DFT results

When Mo2WTaS8 (Pmm2, no. 25) (under uniaxial strain of +3.6% in the [100] direction) is calculated with GFN1-xTB (tight binding), the computed energy gap is 0.00 eV.
When NbTa3O10 (Pm, no. 6) (applied [100]–[001] shear of +1.5%) is calculated with PBE, the computed energy gap is 2.13 eV.